DFT results

DFT-r2SCAN run on V₂W₇ (101̄0) [No. 164], d_slab = 3.8 Å finished: surface energy = 3.51 J/m²
DFT-r2SCAN run on Nb₃W₄Mo (110) [No. 99], d_slab = 11.2 Å finished: electronic density of states near the Fermi level (within about 0.2 eV) = 0.703 states/eV per atom